{"formula": "diamond cubic silicon", "case": "cadmium substitutional, charge -1, spin 1/2, about Cs symmetry, nucleus: Cd with 4 Si at 2.48 to 2.61 Å, part of the defect, 2.61 Å from the atom with the most spin", "xc": "r²SCAN on HSE06 geometries", "remark": "sensitive to the k-mesh; the isotropic part lacks core polarization", "isotropic hyperfine parameter a(¹¹¹Cd) [MHz]": 123, "b(¹¹¹Cd) [A∥ = a + 2b] [MHz]": -66}